A (10-10) slab of Mn2AlO6 (about 8 Å thick (on the ordered crystal's own axes), with Cr for the outermost Mn) was studied in DFT (LDA), where its maximum local spin moment equals 2.269 μ_B.

Within DFT-r2SCAN, a neutral Cr vacancy in CrNi6Sb (space group P4/mmm) (32-atom cell) is found to have a maximum local spin moment of 2.634 μ_B.

Within DFT-HSE06, the (010) surface of Na2Li2NpO5 (space group Cm) (9.0 Å film) is found to have a maximum local spin moment of 1.001 μ_B.

Within DFT-HSE06, the KIrF6(11-20) surface (space group R-3m) (15.2 Å film) is found to have a maximum local spin moment of 1.111 μ_B.

Cr2CoGaO6 (space group R3) was studied in TASK (remark: doubtful: the moment doesn't fit the electron count, so bands are partly filled on this k-mesh), where its maximum local spin moment equals 3.029 μ_B.

The (11-20) surface of NdAlH6 (space group R-3m) (15.7 Å film) was studied in DFT-PBEsol (remark: doubtful), where its maximum local spin moment equals 2.902 μ_B.

Within HSEsol, Ruddlesden-Popper Sr3Fe2O6 (remark: not the ground state) is found to have a maximum local spin moment of 3.989 μ_B.

Ba2UMnS4O2 (space group I4/mmm) was studied in DFT-r2SCAN, where its maximum local spin moment equals 4.371 μ_B.

Te substituting for I in Rb2N3I (space group P4/mbm) (1 in 8) was studied in DFT (LDA) (remark: doubtful: differences from other cells or methods may come from unequal k-meshes, smearings or other settings), where its maximum local spin moment equals 0.378 μ_B.

Within DFT-HSE06, VInF3 (space group C2/m) is found to have a maximum local spin moment of 1.988 μ_B.

Within r²SCAN+SOC, Mg2VI6 (space group C2/m) is found to have a maximum local spin moment of 2.665 μ_B and a maximum absolute m_orb over all atomic sites of 0.014 μ_B.

Within SCAN, Cs4CdFeF8 (space group Cmmm) is found to have a maximum local spin moment of 3.698 μ_B.

the La2CoNiO6(11-20) surface (space group R-3) (8.1 Å film) was studied in HSE12s, where its maximum local spin moment equals 3.058 μ_B.

Within HSEsol, a H_O center (site 2 of 2) in a sheet of MoO2Cl2 (1 in 8) (remark: doubtful: the result may have an error that comes from the set-up or the analysis) is found to have a maximum local spin moment of 0.435 μ_B.

Within SCAN+rVV10, Cd4FeOTeSe3 (space group P1) is found to have a maximum local spin moment of 3.417 μ_B.

LiBa2RuO6 (space group R-3m) was studied in DFT-HSE06, where its maximum local spin moment equals 0.580 μ_B.

PbCo2F6 (space group P-31m) was studied in B1WC, where its maximum local spin moment equals 2.739 μ_B.

Within DD-RSH-CAM, TlMo2O2Cl7 (space group Pmmn) is found to have a maximum local spin moment of 1.002 μ_B.

Within DFT-r2SCAN, CaFeSbO5 (space group C2/c) is found to have a maximum local spin moment of 3.832 μ_B.

Ba3MnSn2O9 (space group P-3m1) was studied in r²SCAN+rVV10, where its maximum local spin moment equals 2.647 μ_B.

A Te_Cl center (2-fold site) in a sheet of PuCl3 (1 in 24) was studied in SOGGA, where its maximum local spin moment equals 4.995 μ_B.

the SrVO3(010) surface (space group P2_1/m) (7.9 Å film) was studied in HLE17 (remark: doubtful), where its maximum local spin moment equals 1.010 μ_B.

Hf2VSe3Te3 (space group Cm) was studied in HSE06+D3(BJ), where its maximum local spin moment equals 1.856 μ_B.

Within DFT-r2SCAN, the (010) surface of Pb2FeBiO6 (space group C2/m) (5.7 Å film) (remark: not the ground state) is found to have a maximum local spin moment of 2.101 μ_B.

the TiVO4(010) surface (space group Imm2) (9.4 Å film) was studied in DFT-PBEsol, where its maximum local spin moment equals 0.926 μ_B.

The (100) surface of LaCo2AsN (space group Cmcm) (3.7 Å film) was studied in HSEsol, where its maximum local spin moment equals 1.984 μ_B.

Within r²SCAN+rVV10, BaTi2AlO6 (space group Cm) is found to have a maximum local spin moment of 0.640 μ_B.

Cs2OsCl5Br (space group I4mm) was studied in r²SCAN-L, where its maximum local spin moment equals 1.437 μ_B.

the Pd2Ni(001) surface (space group Immm) (12.2 Å film) was studied in HISS (remark: doubtful: the cells may be in different spin or electronic states, so their differences needn't come from the stated change), where its maximum local spin moment equals 1.618 μ_B.

A (001) film of CeSbTe (about 9 Å thick, with Se for the outermost Te) was studied in WC, where its maximum local spin moment equals 0.661 μ_B.

the TlCrVI6(11-20) surface (space group P312) (14.2 Å film) was studied in TASK, where its maximum local spin moment equals 3.864 μ_B.

Within DFT-HSE06, a Mo_Al center in Rh2O3(II)-type Al2O3 (12.5% Mo) (remark: doubtful: differences from other cells or methods may come from unequal k-meshes, smearings or other settings) is found to have a maximum local spin moment of 1.862 μ_B.